First-principles data

With rev-vdW-DF2, we obtain for CFC(O)O adsorbed on the Ir(100) surface a minimum adsorbate–surface O–Ir distance of 2.11 Å, a minimum adsorbate–surface C–Ir distance of 2.08 Å, a length of the longest O-C bond within the adsorbed species of 1.41 Å, an intra-adsorbate C–C bond length of 1.51 Å and a d_C–F of the adsorbed species of 1.37 Å.